Computed values

Zr2V3Pt (P63/mmc) was studied in r²SCAN, where its logarithmic volume derivative of the magnetic moment equals 15.0 and its bulk modulus B equals 155 GPa.
Within r²SCAN, NbCrP (P$\bar{6}$2m, #189) is found to have a logarithmic volume derivative of the magnetic moment of 2.98 and a bulk modulus B of 192 GPa.